DFT results

According to r²SCAN, AuIn2 (Fm-3m) has a shear modulus of 21.9 GPa, a Young's modulus of 59.2 GPa, a Poisson ratio of 0.35, a density of 9.99 g/cm³, a hydrostatic bulk modulus of 67.7 GPa and a universal anisotropy index of 0.12. As measured, it has a density of 10.3 g/cm³.